Y3Co2Sn3 in Cmcm; r2SCAN; largest spin moment within a sphere 1.48 μB; best other order less best altermagnet -65 meV per magnetic atom